Compound, System, Theory, Remark, Activation barrier from the adsorbed reactant [eV], Reverse activation barrier from the separately adsorbed products [eV]
SiHCl3(ads) → SiHCl2(ads) + Cl(ads) on iPr-dad-precovered (0.6 nm⁻²) Ni/Si-terminated NiSi(111), "1.54 nm² cell, iPr-dad: 1,4-diisopropyl-1,4-diazabutadiene", rev-vdW-DF2, "this method missed its lab check on clean surfaces' barriers; the path may rise further; only an estimate, as no saddle converged", 0.28, 1.79